When the NH3-facilitated reaction of water with SiH2(OH)-SiH3 (a silicon cluster model) that breaks the Si–Si bond in aqueous solution (associative pathway, 3 additional explicit waters, etchant concentration 1 mol/L) is calculated with DLPNO-CCSD(T)/CBS//B3LYP-D4 plus ωB97M-V/SMD solvation (remark: this method missed its lab check), the G(product complex) − G(separated reactants) at 25 °C is -77.5 kJ mol⁻¹. We ran HSE06 on r2SCAN geometries on a Zn atom (bonded to 4 O at 1.92 to 2.01 Å) in amorphous In-Ga-Zn-O (In:Ga:Zn = 1:3:2) (no defects, quench #8) (remark: such values missed their lab check; a learned potential made the glass) and found that its ⁶⁷Zn quadrupolar coupling constant C_Q is 8.3 MHz. When the reaction Ru(CH2CHCHCH2)(PhEt)* → Ru(CH2CHCHCH)(PhEt)* + H* on Ru(10-15) precovered with 5.9 CO per nm² (1.69 nm² cell, PhEt: ethylbenzene) is calculated with r2SCAN+rVV10//rev-vdW-DF2 (remark: the same calculation in rev-vdW-DF2 missed its lab check on clean surfaces' barriers; any barrier to entering the layer is left out), the transition-state energy relative to the gas-phase reactant is -3.95 eV. When a recoiling Ga atom in InGaAs2 (CuAu-ordered zinc blende structure, bonded to 4 As, 144-atom cell at 0 K, kicked along [0.79 -1 -0.08], 30° from pointing at a bonded neighbour, on a line that passes 0.6 Å from the Ga atom 4.1 Å ahead, one trajectory after a recoil of 13.1 eV) is calculated with PBEsol on r2SCAN geometries (remark: not checked against measurements), the maximum potential energy along the trajectory relative to the perfect crystal is 8.88 eV.